Calculated properties

Q: What does DFT-r2SCAN give for Au on Si's site in TiSi2 in Cmcm (the lowest of the inequivalent sites)?
A: The QTAIM atomic charge q(Au) is -1.19 e, the μ(Au) is 0 μ_B, the trace of the relaxation volume tensor is 5.5 Å3, the shortest Au-Si interatomic distance is 2.52 angstrom and the shortest Au-Ti interatomic distance is 2.77 angstrom.

Q: What does DFT-r2SCAN give for vacancy-mediated migration of gold in trinickel silicide in Pm-3m (substitutional on the Ni site, paired with V_Ni)?
A: The Bader atomic charge of gold in the transition-state configuration is -0.75 e, the transition-state gold magnetic moment is 0.01 μ_B, the transition-state relaxation volume is 7.0 Å3, the shortest Au–Ni separation in the transition-state geometry is 2.50 angstrom and the shortest Au–Si separation in the transition-state geometry is 2.57 angstrom.

Q: What does DFT-r2SCAN give for an added Au atom in TiB2 in P6/mmm (having taken the site of one B, which it pushed off)?
A: The QTAIM atomic charge q(Au) is -1.43 e, the μ(Au) is 0 μ_B, the trace of the relaxation volume tensor is 27.5 Å3, the shortest Au-B interatomic distance is 2.01 angstrom and the shortest Au-Ti interatomic distance is 2.51 angstrom.

Task: estimate the DFT-r2SCAN result for vacancy-mediated migration of gold in zirconium disilicide in Cmcm (Si-site substitution with a V_Si partner, c < a < b setting).
Answer: Bader atomic charge of gold in the transition-state configuration -1.08 e, transition-state gold magnetic moment 0 μ_B, transition-state relaxation volume 3.2 Å3, shortest Au–Si separation in the transition-state geometry 2.57 angstrom and shortest Au–Zr separation in the transition-state geometry 2.88 angstrom